Simulation summary

1. (2×2) phase of fcc-site O on Ir(111) at 1/4 ML coverage, Nb atom (bonded to 5 Cl, and to O of the surface) of intact adsorbed NbCl5, surface coverage 0.98 nm⁻²: PBEsol ΔSCF on r2SCAN+rVV10 geometries (remark: its lab check passed, but had no case like this; partly dissociated, with a bond stretched by over 18%; its calibration, in a metal, may not carry over; at best metastable, as a reacted form is lower; a bond of the surface opens; less sure for a transition metal in a compound) Nb 3d5/2 core-level binding energy relative to EF (calibrated against one experimental peak) 205.07 eV
2. bare W(110), Nb atom (in Cl2Nb; bonded to 2 Cl, and to 4 W of the surface) of reacted NbCl5 (split into Cl2Nb (on W) and 3 × Cl (on W)), coverage 0.88 per nm²: RPBE ΔSCF on r2SCAN+rVV10 geometries (remark: its lab check passed, but had no case like this; its calibration, in a metal, may not carry over; other products may be lower; less sure for a transition metal in a compound) Nb 3d5/2 core-level binding energy relative to EF (calibrated against one experimental peak) 203.24 eV